Calculated properties

formula	space group	method	result
Ba2Pd	P-3m1, trigonal	PBEsol	logarithmic mean energy of the phonons that couple 6.2 meV; product of λ and the phonons' mean square energy 7 meV²
Ni3P10Si7	Pmm2, orthorhombic	PBEsol, quasi-harmonic to first order	mean linear thermal expansion at 300 K by PBEsol 3.2 10⁻⁶/K; mean linear thermal expansion from 300 to 1000 K by PBEsol 4.4 10⁻⁶/K; mean Grüneisen parameter at 300 K by PBEsol 0.52; thermal pressure coefficient at 300 K by PBEsol 1.04 MPa/K
Au3Bi2Na	P3m1, trigonal	PBE	density 10.91 g/cm³; energy above competing phases 93 meV/atom; cohesive energy 2.65 eV/atom; states at Fermi level 0.44 per eV per atom
Br14Ca5Ge5H2	P3m1, trigonal	r²SCAN, averaged at 300 K	mean hole mass 0.69 mₑ
Be3La2Si3Th	I41md, tetragonal	r²SCAN+rVV10	calculated band gap 0.0 eV
GeF2	P212121	r2SCAN	electronic permittivity by r2SCAN 2.89
CeCsCuS3	Cmcm, orthorhombic	HSE06	calculated band gap 1.8 eV
Cl6CsHfK	P21/m, monoclinic	HSE06	calculated least direct gap 5.48 eV